First-principles data

compound  space group  case  method  result
ordered Cs₀.₅K₀.₅BeBr₃  Cm, no. 8  -1.5% biaxial strain in the (100) plane  r2SCAN meta-GGA  lattice parameter a 14.29 Å; lattice parameter b 7.310 Å; lattice parameter c 6.075 Å; density 3.505 g/cm3; mean distance to the closest neighbouring atom 2.421 Å; distance from bromine to the closest atom in its first coordination shell 2.142 Å
InAuAg₂  P4/mmm, no. 123  -  AM05  atomic volume 17.7 Å³/atom